monoclinic S3Ta (P21/m) | r²SCAN+SOC | valence-band spin splitting 0.00 meV | valence-band spin-splitting coefficient α 0.00 eV Å | magnitude of the conduction-band spin splitting 0.00 meV | spin-splitting coefficient αCB 0.00 eV Å
orthorhombic Al2Cl2O5Sr3 (P212121) | r²SCAN+SOC | valence-band spin splitting 0.00 meV | magnitude of the conduction-band spin splitting 0.00 meV
monoclinic C6H5Cl2N (P21/c) | r²SCAN+SOC | valence-band spin splitting 0.00 meV | valence-band spin-splitting coefficient α 0.00 eV Å | magnitude of the conduction-band spin splitting 0.00 meV | spin-splitting coefficient αCB 0.00 eV Å
tetragonal CCl2OPt (P42/m) | r²SCAN+SOC | valence-band spin splitting 0.00 meV | valence-band spin-splitting coefficient α 0.00 eV Å | magnitude of the conduction-band spin splitting 0.00 meV | spin-splitting coefficient αCB 0.00 eV Å
monoclinic Ga2NbPt2Ta (Pm) | r²SCAN+SOC | valence-band spin splitting 0.00 meV | valence-band spin-splitting coefficient α 0.11 eV Å | magnitude of the conduction-band spin splitting 0.00 meV | spin-splitting coefficient αCB 0.09 eV Å
trigonal Cl6NaRbZr (P-31c) | r²SCAN+SOC | valence-band spin splitting 0.00 meV | valence-band spin-splitting coefficient α 0.00 eV Å | magnitude of the conduction-band spin splitting 0.00 meV | spin-splitting coefficient αCB 0.00 eV Å
C13H14Cl2N4OZn (P2/c) | r²SCAN+SOC | valence-band spin splitting 0.00 meV | valence-band spin-splitting coefficient α 0.00 eV Å | magnitude of the conduction-band spin splitting 0.00 meV | spin-splitting coefficient αCB 0.00 eV Å
monoclinic C8H10N2 (P21/c) | r²SCAN+SOC | valence-band spin splitting 0.00 meV | valence-band spin-splitting coefficient α 0.00 eV Å | magnitude of the conduction-band spin splitting 0.00 meV | spin-splitting coefficient αCB 0.00 eV Å
monoclinic Ba5Bi5O13 (C2) | r²SCAN+SOC | valence-band spin splitting 93 meV | valence-band spin-splitting coefficient α 0.84 eV Å | magnitude of the conduction-band spin splitting 110 meV | spin-splitting coefficient αCB 1.0 eV Å
monoclinic Ca2Na3Se6Ta (C2/m) | r²SCAN+SOC | valence-band spin splitting 0.00 meV | valence-band spin-splitting coefficient α 0.00 eV Å | magnitude of the conduction-band spin splitting 0.00 meV | spin-splitting coefficient αCB 0.00 eV Å
rhombohedral Br6In2KNa (R3) | r²SCAN+SOC | valence-band spin splitting 5 meV | valence-band spin-splitting coefficient α 0.07 eV Å | magnitude of the conduction-band spin splitting 0.00 meV
tetragonal Br3K5O2Rb2 (I4/mmm) | r²SCAN+SOC | valence-band spin splitting 0.00 meV | valence-band spin-splitting coefficient α 0.00 eV Å | magnitude of the conduction-band spin splitting 0.00 meV | spin-splitting coefficient αCB 0.00 eV Å
triclinic C22H18N4O6 (P-1) | r²SCAN+SOC | valence-band spin splitting 0.00 meV | valence-band spin-splitting coefficient α 0.00 eV Å | magnitude of the conduction-band spin splitting 0.00 meV | spin-splitting coefficient αCB 0.00 eV Å
Cu2MoO4 (Fddd) | r²SCAN+SOC | valence-band spin splitting 0.00 meV | valence-band spin-splitting coefficient α 0.00 eV Å | magnitude of the conduction-band spin splitting 0.00 meV | spin-splitting coefficient αCB 0.00 eV Å
triclinic C3H4LiN7O (P-1) | r²SCAN+SOC | valence-band spin splitting 0.00 meV | valence-band spin-splitting coefficient α 0.00 eV Å | magnitude of the conduction-band spin splitting 0.00 meV | spin-splitting coefficient αCB 0.00 eV Å
monoclinic Ba3Ga2Te6 (C2/c) | r²SCAN+SOC | valence-band spin splitting 0.00 meV | valence-band spin-splitting coefficient α 0.00 eV Å | magnitude of the conduction-band spin splitting 0.00 meV | spin-splitting coefficient αCB 0.00 eV Å
monoclinic C9H12N2O2S (P21) | r²SCAN+SOC | valence-band spin splitting 0.00 meV | magnitude of the conduction-band spin splitting 0.00 meV
MgNbVO6 (P42nm) | r²SCAN+SOC | valence-band spin splitting 0.00 meV | magnitude of the conduction-band spin splitting 0.00 meV
hexagonal AuCl2Cs (P63/mmc) | r²SCAN+SOC | valence-band spin splitting 0.00 meV | valence-band spin-splitting coefficient α 0.00 eV Å | magnitude of the conduction-band spin splitting 0.00 meV | spin-splitting coefficient αCB 0.00 eV Å
Ba3SrGe2 (Ibam) | r²SCAN+SOC | valence-band spin splitting 0.00 meV | valence-band spin-splitting coefficient α 0.00 eV Å | magnitude of the conduction-band spin splitting 0.00 meV | spin-splitting coefficient αCB 0.00 eV Å
Y3ScO4Br4 (Amm2) | r²SCAN+SOC | valence-band spin splitting 0.00 meV | magnitude of the conduction-band spin splitting 11 meV
orthorhombic CuRb2S4Ta (Fddd) | r²SCAN+SOC | valence-band spin splitting 0.00 meV | valence-band spin-splitting coefficient α 0.00 eV Å | magnitude of the conduction-band spin splitting 0.00 meV | spin-splitting coefficient αCB 0.00 eV Å
trigonal Ca10O26P6 (P-3) | r²SCAN+SOC | valence-band spin splitting 0.00 meV | valence-band spin-splitting coefficient α 0.00 eV Å | magnitude of the conduction-band spin splitting 0.00 meV | spin-splitting coefficient αCB 0.00 eV Å
rhombohedral AlLu3O6 (R-3) | r²SCAN+SOC | valence-band spin splitting 0.00 meV | valence-band spin-splitting coefficient α 0.00 eV Å | magnitude of the conduction-band spin splitting 0.00 meV | spin-splitting coefficient αCB 0.00 eV Å